First-principles data

## YPdAs (space group P31m), neutral Pd vacancy, 27-atom cell, from the pure elements
MACE-MPA-0 (machine-learned potential) results
defect formation energy: 1.1 eV

## MgZnGa4O8 (space group R3m, No. 160), neutral Vac_Ga center (6-fold site), 56-atom host supercell, chemical potentials taken from the elemental phases
DFT-LDA results
remark: doubtful: it includes the strain energy of another functional's geometry
defect formation energy: 9.7 eV

## PbCdSeTe (space group R3m), neutral Te-on-Pb antisite, 28-atom cell, from the pure elements
r2SCAN meta-GGA results
remark: doubtful: it includes the strain energy of another functional's geometry
defect formation energy: 3.1 eV

## HfIrIn (space group P-62m), neutral Hf vacancy, 27-atom cell, from the pure elements
MACE-MPA-0 (machine-learned potential) results
defect formation energy: 2.6 eV

## W3Mo3Pt2 (space group P-4m2), neutral Pt vacancy (next to 4 Mo and 8 W), 32-atom cell, from the pure elements
DFT (PBEsol) results
defect formation energy: 4.4 eV

## USiSe (space group I4/mmm), neutral B interstitial, 30-atom cell, from the pure elements
PET-OMat-S (machine-learned potential) results
defect formation energy: 1.0 eV

## Ge6TeSe5 (space group Cm, No. 8), neutral Vac_Se center (site 3 of 3), 36-atom host supercell, chemical potentials taken from the elemental phases
DFT-LDA results
remark: doubtful: it relaxed to a cell whose proportions differ from the given one's by over 8%
defect formation energy: 2.6 eV

## LaSc3Al8 (space group P3m1), neutral La-on-Sc antisite (next to 12 Al, 3 La and 1 Sc), 36-atom cell, from the pure elements
DFT-LDA results
remark: doubtful: it includes the strain energy of another functional's geometry
defect formation energy: -0.1 eV

## Ga2PSb (space group P1, No. 1), neutral Vac_Ga center (site 5 of 6), 24-atom host supercell, chemical potentials taken from the elemental phases
r2SCAN meta-GGA results
remark: doubtful
defect formation energy: 2.7 eV

## Sr8AuAs5 (space group I-4, No. 82), neutral Au_As center (site 1 of 2), 28-atom host supercell, chemical potentials taken from the elemental phases
DFT (PBEsol) results
remark: doubtful
defect formation energy: 1.9 eV

## Zr8ZnN4 (space group P-1, No. 2), neutral Vac_Zr center (site 2 of 2), 26-atom host supercell, chemical potentials taken from the elemental phases
HSE06 hybrid DFT results
remark: doubtful: it includes the strain energy of another functional's geometry
defect formation energy: 3.9 eV

## Co3Cu3S8 (space group R-3m), neutral Cu-on-Co antisite, 28-atom cell, from the pure elements
HSE06 hybrid DFT results
remark: doubtful: it includes the strain energy of another functional's geometry
defect formation energy: 2.4 eV